Within HSE06, an In dangling bond (backed by two P and one O) with added Cl near the interface of HfO2 on In-terminated InP(001) (1.0 Å into the InP from interface 2, the lower cation-terminated (001) face of InP against HfO2) (remark: one site in one model; a lower structure may be missing; the passivant also bonds to other atoms; this method missed its lab check) is found to have a (+2/0) charge transition level above the VBM of InP of 0.49 eV.
a near-interfacial O vacancy in the Al2O3/InP(001) heterostructure (In-terminated substrate) (1.1 Å into the amorphous Al2O3 from interface 1, the upper cation-terminated (001) face of InP against Al2O3, at a site bonded to 2 Al + 1 In) was studied in HISS (remark: one site in one model; a lower structure may be missing; the same calculation in HSE06 missed its lab check), where its (+2/+1) charge transition level above the VBM of InP equals 1.10 eV.
P_In near the interface of pseudomorphic In0.5Ga0.5As on InP(001) (1.0 Å into the InP from interface 1, at a site bonded to 2 As + 2 P) was studied in HSE06 (remark: one site in one model; one charge is only metastable; this method missed its lab check), where its (0/-1) charge transition level above the VBM of InP equals 1.66 eV and its thermodynamic transition level (0/-1), energy below the conduction band edge of InP equals -0.34 eV.